| formula | space group | case | functional | remark | specific surface energy [J/m2] |
|---|---|---|---|---|---|
| BrHSSr | P6_3mc, No. 186 | (11-20)-oriented surface, 4.7 Å thick film | HSE12s | doubtful: it includes the strain energy of another functional's geometry | 0.26 |
| CuFrO | Cmcm, No. 63 | (100)-oriented surface, 12.2 Å thick film | HSE06 | - | 0.18 |
| wolframite-type FeO4W | - | (001)-oriented surface, 9.8 Å thick film | PET-OMat-S (machine-learned potential) | - | 1.02 |
| F3Li2Rb | Immm, No. 71 | (100)-oriented surface, 5.8 Å thick film | mBEEF | doubtful: it includes the strain energy of another functional's geometry | 0.46 |
| C4OTi5 | Immm, No. 71 | (001)-oriented surface, 7.6 Å thick film | PBEsol | - | 3.71 |
| AgCu2Mg | I4/mmm, No. 139 | (100)-oriented surface, 3.8 Å thick film | HSE06 | doubtful: it includes the strain energy of another functional's geometry | 1.04 |
| Ba2P | Fd-3m | (110) surface, 11.6 Å film | PET-OMAD-S (machine-learned potential) | - | 0.40 |
| CaGa2Ru | Pnma, No. 62 | (100)-oriented surface, 7.3 Å thick film | MACE-MPA-0 (machine-learned potential) | - | 1.07 |
| F8SiZn2 | C2/m, No. 12 | (010)-oriented surface, 9.7 Å thick film | PET-MAD-S 1.6 (machine-learned potential) | - | 0.58 |
| Co3FeGe | Cmcm, No. 63 | (110)-oriented surface, 7.6 Å thick film | HSE06 | doubtful: it includes the strain energy of another functional's geometry | 2.03 |
| Cd2Zn3S5 | C2 | (100) surface, 4.4 Å film | HSE06 | - | 0.73 |
| RbS2Sc | R-3m, No. 166 | (11-20)-oriented surface, 11.4 Å thick film | r2SCAN+D3(BJ)-ATM | - | 0.65 |
| As2Ca2Ra | P-3m1, No. 164 | (11-20)-oriented surface, 7.3 Å thick film | PET-MAD-S 1.6+D3(BJ) (machine-learned potential) | - | 0.89 |
| In7Mg2 | P-31m, No. 162 | (10-11)-oriented surface, 8.4 Å thick film | r2SCAN | - | 0.34 |
| AlCuHfIr | F-43m, No. 216 | (110)-oriented surface, 8.8 Å thick film | vdW-DF-cx | doubtful: it includes the strain energy of another functional's geometry | 2.14 |
| VCr2Mn3 | P4/mmm | (110) surface, 9.9 Å film | HSE06 | doubtful: it includes the strain energy of another functional's geometry | 3.36 |
| BiInN2Ti4 | P-6m2, No. 187 | (11-20)-oriented surface, 6.4 Å thick film | PBEsol | - | 1.55 |
| PdNiCu4 | P4/mmm | (101) surface, 10.2 Å film | EAM (force field) | - | 1.75 |
| GeKTe3 | P-1, No. 2 | (001)-oriented surface, 19.6 Å thick film | HSE06 | - | 0.27 |
| FeSSe | P2_13, No. 198 | (001)-oriented surface, 8.3 Å thick film | LDA | doubtful: it includes the strain energy of another functional's geometry | 1.41 |
| Ag5MgPd6 | Cmmm, No. 65 | (010)-oriented surface, 6.0 Å thick film | MS0 | doubtful: it includes the strain energy of another functional's geometry | 1.31 |
| K2O4U | I4/mmm, No. 139 | (001)-oriented surface, 6.6 Å thick film | SevenNet-0 (machine-learned potential) | - | 0.22 |
| AgInSn3 | C2/m, No. 12 | (001)-oriented surface, 17.4 Å thick film | SevenNet-0 (machine-learned potential) | - | 0.34 |
| AuRbS2 | Cmcm, No. 63 | (100)-oriented surface, 11.4 Å thick film | HSE06 | - | 0.16 |